Computed values

r2SCAN meta-GGA gives orthorhombic potassium ethanedioate in Pbam a mean electron effective mass of 1.60 m_e.
r2SCAN meta-GGA gives rhombohedral CsBe2GaF8 in R-3m a mean electron effective mass of 0.70 m_e.
r²SCAN+rVV10 gives tetragonal Cs2(SH)Cl in P4/nmm a mean electron effective mass of 0.53 m_e.
r²SCAN+rVV10 gives monoclinic Cs2Pm2PuS6 in C2/m a mean electron effective mass of 50.00 m_e.
r²SCAN+rVV10 gives AgSH in Aem2 a mean electron effective mass of 0.49 m_e.
r²SCAN+rVV10 gives NaSbI4 in C2/m a mean electron effective mass of 0.37 m_e.
r²SCAN+rVV10 predicts that orthorhombic Y2SnSe4 in Cmcm has a mean electron effective mass of 0.60 m_e.
r2SCAN meta-GGA gives monoclinic CaCr2Se4 in P2/m a mean electron effective mass of 0.62 m_e.
r²SCAN+rVV10 predicts that orthorhombic Rb2ZnGeS4 in Fddd has a mean electron effective mass of 0.68 m_e.
r2SCAN meta-GGA predicts that Ag2TiGeO5 in Cmc21 has a mean electron effective mass of 0.46 m_e.
r2SCAN meta-GGA gives orthorhombic potassium aluminium hydride in Pnma a mean electron effective mass of 0.78 m_e.
r²SCAN+rVV10 gives triclinic C14H15FN2O2S in P-1 a mean electron effective mass of 8.50 m_e.
r2SCAN meta-GGA predicts that CaRh2TeO6 in R3 has a mean electron effective mass of 1.50 m_e.
r2SCAN meta-GGA gives marcasite-type osmium diphosphide a mean electron effective mass of 0.75 m_e.
r²SCAN+rVV10 predicts that tetragonal Rb2CuBr5 in I4mm has a mean electron effective mass of 2.30 m_e.
r2SCAN meta-GGA gives monoclinic RbBiZnO3 in P2_1/m a mean electron effective mass of 0.75 m_e.